Calculated properties

With OFR2, we obtain for TaPt3 (space group Pm-3m) a DOS within ~0.2 eV of E_F of 1.261 states/eV per atom and a Fermi velocity averaged over the Fermi surface of 2.553 10⁵ m/s.

Calculations on MoV (space group Pm-3m) with HSEsol (remark: without LO-TO splitting) yield a highest phonon wavenumber at q = 0 (without LO–TO splitting) of 316 1/cm.

With PBEsol, we obtain for Sn2Pt2S2Te5Se (space group Cm) (remark: without LO-TO splitting) a highest phonon wavenumber at q = 0 (without LO–TO splitting) of 261 1/cm.

With HISS, we obtain for CuLa2AsS5 (space group No. 46) an atomic volume of 21.2 Å^3/atom.

With PET-OMAD-S (machine-learned potential), we obtain for SnLiCsS2 (space group No. 12) a bulk modulus B_0 of 19 GPa.

With HSE06, we obtain for CuSr2O3 (space group No. 71) a formation energy of -2.06 eV per atom.

Calculations on α-MgH2 with WC yield a calculated E_g (direct) of 4.472 eV.

Calculations on HfMgSiO5 (space group No. 9) with HSE06 yield a calculated E_g (direct) of 6.242 eV.

With PET-OMat-S (machine-learned potential), we obtain for CaMnCr4Se8 (space group F-43m) a lowest zone-centre optic mode frequency (negative when imaginary) of 74.41 1/cm.

Calculations on Sr2PtZn (space group R3m) with r2SCAN yield an ab-plane electron-phonon resistivity at room temperature of 13.83 micro-ohm cm, a phonon-limited resistivity along the c axis at room temperature of 18.05 micro-ohm cm, an EPC constant λ of 0.199 and an average distance an electron travels between collisions at room temperature of 14.77 nm.

Calculations on IrNaS2 (space group No. 166) with LDA (remark: doubtful: it includes the strain energy of another functional's geometry) yield a formation energy of -0.60 eV per atom.

Calculations on Hg3GeSe4 (space group No. 5) with optPBE-vdW (remark: doubtful: it relaxed to a cell whose proportions differ from the given one's by over 8%; without LO-TO splitting) yield a highest phonon wavenumber at q = 0 (without LO–TO splitting) of 274 1/cm.

Calculations on Cu2TaW (space group No. 187) with r2SCAN yield an in-plane ρλ product of 6.689 10⁻¹⁶ Ω m² and a ρ_0λ along c of 13.81 10⁻¹⁶ Ω m².

Calculations on Na8SeO3 (space group No. 221) with PBEsol+D3(BJ) (remark: doubtful: it includes the strain energy of another functional's geometry) yield a ΔH_mix relative to Na2Se (Fm-3m) and Na2O (Fm-3m) of 96.92 meV atom⁻¹.

Calculations on Ir2CuAl4 (space group R-3m) (+0.75% shear strain between [1-100] and [11-20]) with r2SCAN yield an average nearest-neighbor distance of 2.501 Å, a shortest center-to-vertex distance in the Ir coordination polyhedron of 2.474 Å and a distance from Ir to its farthest first-shell neighbor of 2.891 Å.

With PBEsol, we obtain for In8Pd3Ni (space group No. 221) a formation energy of -0.35 eV per atom.